We ran r2SCAN+rVV10 on a HgCdTe2(001) [zincblende (100)]/InGaSb2(001) [zincblende (100)] junction, fit 2 (remark: not checked against measurements) and found that its valence offset (film less substrate) is -0.32 eV and its conduction offset (film less substrate) is -0.13 eV.
When aluminum nitride/InGaN (In content 25%) on a (0001) GaN substrate is calculated with HSE06 + SOC, the electron barrier from the first layer into the second is -2.021 eV, the calculated first layer's gap is 5.080 eV and the calculated second layer's gap is 2.295 eV.
When a ruthenium aluminide contact to aluminum nitride (000-1) is calculated with r²SCAN, the interface energy is 2.79 J/m².
We ran r2SCAN with HSE06 band edges on a Ru2Si contact to aluminum antimonide (110) (remark: this method failed a lab check: a barrier's change between two contacts on one III–V crystal; this method failed a lab check: a barrier's change between two nitrides or other such compounds on Si or Ge) and found that its electron barrier is 0.96 eV and its hole barrier is 0.62 eV.
When a zirconium dodecaboride contact to cadmium selenide (0001) is calculated with r²SCAN, the interface energy is 1.31 J/m².
We ran r2SCAN+rVV10 with HSE06 band edges on a monoclinic alumina(100)/PZT 50/50 (110) [perovskite (100)] junction and found that its valence offset (film less substrate) is -0.76 eV.
We ran r2SCAN with HSE06 band edges on a dizirconium silicide contact to AlGaN2(0001) (remark: this method failed its lab check) and found that its electron barrier is 0.58 eV and its hole barrier is 3.61 eV.
We ran r2SCAN+rVV10 on Imm2 Cu2GeTe3(101) on Pmn21 Cu2CdSiSe4(110) and found that its shortest distance across is 2.38 Å and its interface dipole is -0.03 eV.